{"formula": "asymmetric Σ51 (1 4̄ 0)/(1̄0 2̄ 7) grain boundary (48.9°) in bcc Mo with an interstitial C atom", "case": "site ranked 1 of 123 from the most stable by a learned potential, 0.81 solute atoms per nm²", "xc": "LAK + Landauer transport", "remark": "the same calculation in r2SCAN missed its lab check on pure metals' clean boundaries", "solute-induced increase in specific grain boundary resistance [fΩ m²]": -0.025, "Sharvin-corrected specific resistance [fΩ m²]": 1.04, "electron reflection coefficient R (mean), (1 4̄ 0) side incidence [%]": 55.9, "electron reflection coefficient R (mean), (1̄0 2̄ 7) side incidence [%]": 53.8, "Landauer conductance per unit cross-sectional area [×10¹⁵ S/m²]": 0.5272}
{"formula": "Al solute at the (101̄2)[12̄10] STGB in hcp Ru", "case": "substituting for Ru, 5.84 solute atoms per nm²", "xc": "LAK + Landauer transport", "remark": "the same calculation in r2SCAN missed its lab check on pure metals' clean boundaries; may not be converged", "solute-induced increase in specific grain boundary resistance [fΩ m²]": 0.173, "Sharvin-corrected specific resistance [fΩ m²]": 0.723, "mean electron reflection probability [%]": 55.8, "Landauer conductance per unit cross-sectional area [×10¹⁵ S/m²]": 0.7719}
{"formula": "P at the Σ5 (210)[001] symmetric tilt grain boundary in fcc Cu", "case": "substituting for Cu, 7.0 solute atoms per nm²", "xc": "LAK + Landauer transport", "remark": "the same calculation in r2SCAN missed its lab check on pure metals' clean boundaries; the solute changed the boundary's structure; may not be converged", "solute-induced increase in specific grain boundary resistance [fΩ m²]": 0.753, "Sharvin-corrected specific resistance [fΩ m²]": 0.898, "mean electron reflection probability [%]": 50.9, "Landauer conductance per unit cross-sectional area [×10¹⁵ S/m²]": 0.5669}
{"formula": "P_Ru substitution at the Σ3 (112)[11̄0] STGB in CsCl-type RuAl", "case": "4.59 solute atoms per nm²", "xc": "PBEsol + Landauer transport", "remark": "the same calculation in r2SCAN missed its lab check on pure metals' clean boundaries; the solute changed the boundary's structure; may not be converged", "solute-induced increase in specific grain boundary resistance [fΩ m²]": 1.44, "Sharvin-corrected specific resistance [fΩ m²]": 2.06, "mean electron reflection probability [%]": 73.8, "Landauer conductance per unit cross-sectional area [×10¹⁵ S/m²]": 0.3576}